Calculated properties

RbAuO2 (Cmcm) by r2SCAN meta-GGA → formation energy -0.89 eV per atom
trigonal BaY$_{6}$Si$_{3}$B$_{6}$O$_{24}$F$_{2}$ (P3m1) by r2SCAN meta-GGA → formation energy -3.37 eV per atom
orthorhombic CaTeO$_{4}$ (Pbcn) by r2SCAN meta-GGA → formation energy -1.96 eV per atom
tetragonal CdP$_{2}$ (I4$_{1}$22) by r2SCAN meta-GGA → formation energy -0.18 eV per atom
trigonal Ba$_{3}$Ag$_{2}$Zn$_{2}$P$_{4}$ (P-3m1) by r²SCAN+rVV10 → formation energy -0.82 eV per atom
monoclinic Y$_{2}$O$_{2}$(O$_{2}$) (C2/m) by r2SCAN meta-GGA → formation energy -3.23 eV per atom
rhombohedral Ba$_{3}$W$_{2}$O$_{9}$ (R-3m) by r2SCAN meta-GGA → formation energy -2.92 eV per atom
Mg2Al4Si5O18 (Cccm) by r2SCAN meta-GGA → formation energy -3.14 eV per atom; vs measured: formation enthalpy -9161.5 kJ/mol (cordierite, 298.15 K)
monoclinic In$_{2}$GeS$_{4}$ (C2/m) by r2SCAN meta-GGA → formation energy -0.55 eV per atom
triclinic La$_{3}$Mo$_{2}$O$_{10}$ (P1) by r²SCAN+U → formation energy -2.99 eV per atom
triclinic CrTa$_{2}$F$_{12}$ (P-1) by r²SCAN+U+rVV10 → formation energy -3.33 eV per atom
scheelite LuNbO$_{4}$ by r2SCAN meta-GGA → formation energy -3.42 eV per atom